r²SCAN predicts that neutral Mn on the Fe site (Mn<sub>Fe</sub>) in Fe<sub>2</sub>MnTi<sub>3</sub> [P4/mmm] (24 atoms per supercell) (remark: doubtful) has a density of states within about 0.4 eV of the Fermi level of 0.497 states/eV per atom, a spin polarisation near the Fermi level of -51.82 % and a largest spin moment on one atom of 1.798 μB.

LDA gives Ag<sub>4</sub>LiZn<sub>4</sub> [I4/mmm] a density of states within about 0.4 eV of the Fermi level of 0.266 states/eV per atom.

r²SCAN predicts that B substituting for C (site 3 of 4) in TaSi3C4 [P3m1] (1 in 16) has a substitution energy of 0.99 eV.

TM predicts that BaPdAg2 [R-3m] (remark: doubtful: it includes the strain energy of another functional's geometry) has a formation energy of -0.14 eV per atom.

DSH predicts that an Y substitutional on Nb (Y<sub>Nb</sub>) in ζ-Nb<sub>2</sub>O<sub>5</sub> (doped with 25% yttrium) has a calculated gap between filled and empty levels of 3.184 eV, a net spin moment of the cell of 2 μB and a largest spin moment on one atom of 0.891 μB.

r²SCAN+SOC predicts that a Si substitutional on Ga (Si<sub>Ga</sub>) in GaMg<sub>2</sub>Rh [P6<sub>3</sub>/mmc] (1 in every 8 substituted) (remark: doubtful: it includes the strain energy of another functional's geometry) has a substitution energy of -0.33 eV.

LDA predicts that an AlCaGePt<sub>2</sub>(100) slab [P4/nmm] (8.2 Å thick film) has a density of states within about 0.2 eV of the Fermi level of 0.498 states/eV per atom.

PBEsol gives a Pd substitutional on Co (Pd<sub>Co</sub>) in Heusler Co<sub>2</sub>HfSn (1 in every 16 substituted) a density of states within about 0.4 eV of the Fermi level of 0.588 states/eV per atom, a spin polarisation near the Fermi level of -19.26 %, a net spin moment of the cell of 14.03 μB and a largest spin moment on one atom of 1.058 μB.

PBEsol gives a BaCuZn<sub>2</sub>(11-20) slab [R-3m] (6.4 Å thick film) a work function of 2.98 eV.

r²SCAN gives the (110) surface of Ti2TaMn3 [P4/mmm] (4.2 Å film) (remark: doubtful: a missing or small moment may come from starting with too little spin, or none) a mean distance to the nearest neighbour of 2.377 Å, a distance between the film's outermost nuclei of 2.301 Å and a shortest distance between two atoms of 2.312 Å.

r²SCAN gives Bi2MoO6 [C2/m] (remark: doubtful) a hole mass (harmonic mean over directions) of 2.135 m_e.

LDA gives a neutral vacancy on the Cl sublattice (V<sub>Cl</sub>) (1-fold site) in Cl<sub>5</sub>Cs<sub>2</sub>Tl [I4mm] (32 atoms per supercell) a net spin moment of the cell of 1 μB and a largest spin moment on one atom of 0.375 μB.

rVV10 gives a Co substitutional on Fe (Co<sub>Fe</sub>) (site 2 of 2) in Al<sub>4</sub>Fe<sub>8</sub>U [I4/mmm] (doped with 12.5% cobalt) (remark: doubtful: differences from other cells or methods may come from unequal k-meshes, smearings or other settings) a net spin moment of the cell of 9.607 μB.

HSE06 predicts that an Al<sub>3</sub>Ni<sub>2</sub>Pt(10-10) slab [P-3m1] (10.8 Å thick film) has a calculated band gap of 0.00 eV.

SevenNet-l3i5 (machine-learned potential) predicts that CdCoLi<sub>2</sub>N<sub>2</sub> [Cm] has a shear modulus (Hill average) of 23.77 GPa, a Young's modulus (Hill average) of 64.07 GPa, an elastic constant C11 of 147.1 GPa, an elastic constant C12 of 95.55 GPa, an elastic constant C13 of 32.39 GPa and an elastic constant C33 of 79.50 GPa.

PBEsol gives a neutral vacancy on the Rb sublattice (V<sub>Rb</sub>) (10-fold site) in As<sub>3</sub>Rb<sub>2</sub> [Fmmm] (30-atom host supercell, As-rich regime) a formation energy of 1.05 eV.

PBEsol predicts that a BaCu<sub>8</sub>P<sub>4</sub>(100) slab [P-1] (10.1 Å thick film) has a density of states within about 0.2 eV of the Fermi level of 0.364 states/eV per atom.

PET-OMAD-S (machine-learned potential) predicts that Ir<sub>3</sub>Mg<sub>2</sub>Zr [Cmmm] (remark: without LO-TO splitting) has a highest zone-center phonon frequency of 361 cm⁻¹.

r²SCAN predicts that neutral Cr on the Mn site (Cr<sub>Mn</sub>) (site 1 of 2) in CrGeMn<sub>2</sub>S<sub>6</sub> [R3] (30-atom host supercell, chemical potentials taken from the elemental phases) (remark: doubtful) has a formation energy of -0.34 eV.

PET-OMAD-S+D3(BJ) (machine-learned potential) predicts that a Ga<sub>2</sub>S<sub>2</sub>Te(010) slab [Cc] (13.9 Å thick film) has a surface energy of 0.78 J/m².

HSE06 predicts that a CdISbSe<sub>2</sub>(110) slab [C2/m] (7.9 Å thick film) has a calculated smallest direct gap of 2.568 eV.

BEEF-vdW gives a neutral Al vacancy in In2GaAlN4 [Amm2] (32-atom cell, from the pure elements) (remark: doubtful: it includes the strain energy of another functional's geometry) a formation energy of 8.32 eV.

PBEsol gives the (11-20) surface of Ge3Si6C [R3m] (5.6 Å film) a calculated band gap of 0.00 eV.

PBEsol+DMFT gives a neutral Mn-on-Au antisite (site 1 of 4) in Mn2Au9Ag [P4/mmm] (24-atom cell) (remark: not the ground state) a largest lasting moment of a d shell in the paramagnet of 4.065 μB and a largest instantaneous moment of a d shell of 4.135 μB.